Simulation summary

compound, space group, method, net moment [μB/atom]
MnCo4Al3, "R-3m, No. 166", HISS, 1.04